DFT results

HSE06 on r²SCAN geometries gives a Zn atom (bonded to 4 O; 3.21 Å from the defect) at interstitial H (charge -1; as H on metal; nearest metals Ga at 1.6 Å, Zn at 1.8 Å, Ga at 3.0 Å, Zn at 3.2 Å and Ga at 3.3 Å) in amorphous InGaZnO4 of low density (5.24 g/cm³) (remark: such values missed their lab check; a learned potential made the glass; usually not the lowest form at this charge) a QCC C_Q for Zn-67 of -11.0 MHz.